DFT results

Formula & Space group & Case & Method & Remark & Magnetic moment [μB per atom] \\
\hline
orthorhombic GeMnNi & - & - & GGA-PBE & - & 1.0 \\
MgMnGe & P4/nmm & -2.25% uniaxial strain along [001], other dimensions held & LAK & - & 1.1 \\
TlCrF3 & Pm-3m & - & GGA-PBEsol & - & 0.8 \\
monoclinic CdCrSi & C2, No. 5 & same cell size and shape as PbCrSi & GGA-PBEsol & doubtful & 0.2 \\
tetragonal CrO4V & P-42_1m, No. 113 & - & r²SCAN & - & 0.5 \\
monoclinic AlMn2Sb & P2_1, No. 4 & - & GGA-PBEsol & - & 1.0 \\
FeCo3PtNi3 & P-4m2 & - & vdW-DF-C09 & - & 1.2 \\
monoclinic CoPd4PtSi3 & Pm, No. 6 & - & WC & - & 0.1 \\
tetragonal FeNiPdPt & P4/mmm, No. 123 & - & WC & - & 1.1 \\
BiI3-type Cl3Fe & - & +3% uniaxial strain parallel to [11-20] & DFT-LDA & not the ground state & 1.2 \\
monoclinic Ag3CrO6V2 & C2/m, No. 12 & - & PBE+U & - & 0.0 \\
ZnMn2O4 & Fddd & - & PBE+U & - & 0.0 \\